Calculated properties

* triclinic Y₃Ba₄F₁₇ in P1: evGW0 from r2SCAN minimum direct band gap (evGW0) 11.47 eV